DFT results

At the PBEsol level, a (001)-oriented surface of rock salt BiLu (15.5 Å thick film) (remark: doubtful: it includes the strain energy of another functional's geometry) shows an E_surf of 0.6 J/m².
According to PBEsol, a (001)-oriented surface of pyrite-type PtP2 in #205 (5.7 Å thick film) has an E_surf of 1.4 J/m².
According to PBEsol, a (11-20)-oriented surface of nickeline (NiAs) (7.2 Å thick film) has an E_surf of 1.2 J/m².
At the PET-OMat-S (machine-learned potential) level, a (0001)-oriented surface of hcp Cu (10.6 Å thick film) shows an E_surf of 1.4 J/m². Measurements on Cu (Fm-3m) find a mean surface energy of 1.67 J/m².
According to PET-OMat-S (machine-learned potential), the (010) surface of marcasite-type RuAs2 in Pnnm (15.4 Å film) has an E_surf of 1.2 J/m².
At the PBE level, a (010)-oriented surface of orthorhombic ordered NbAs0.5P0.5 in #44 (5.1 Å thick film) shows an E_surf of 2.5 J/m².
At the PBEsol+D3(BJ) level, a (100)-oriented surface of β-tin-type InSb (5.8 Å thick film) (remark: doubtful: it includes the strain energy of another functional's geometry) shows an E_surf of 0.6 J/m².
At the PBEsol level, the (11-20) surface of ZnSiAsBi in R3m (4.2 Å film) shows an E_surf of 0.5 J/m².
According to PBEsol, a (11-20)-oriented surface of hexagonal AlHf in #187 (9.2 Å thick film) (remark: doubtful: it includes the strain energy of another functional's geometry) has an E_surf of 1.6 J/m².
According to revPBE, the (001) surface of CoNiSi2 in P21 (13.4 Å film) (remark: doubtful: it includes the strain energy of another functional's geometry) has an E_surf of 1.2 J/m².
According to PBE, a (010)-oriented surface of orthorhombic MoIrO5 in #38 (9.9 Å thick film) has an E_surf of 0.6 J/m².
According to SevenNet-l3i5 (machine-learned potential), a (001)-oriented surface of tetragonal MoSrO4 (6.1 Å thick film) has an E_surf of 0.4 J/m².